Calculated properties

## Ta(NMe2)5 adsorbed on fluorinated monoclinic HfO2(-111), with 18.3 F per nm², molecularly adsorbed at 0.76 per nm²
r²SCAN+rVV10 results
remark: the surface is metastable, as it has a lower form; a bond of the surface opens
shortest bond from adsorbate N to surface Hf: 2.28 Å
largest change in Ta-N bond length on adsorption: 0.217 Å
largest change in C-N bond length on adsorption: 0.044 Å
largest change in C-H bond length on adsorption: -0.014 Å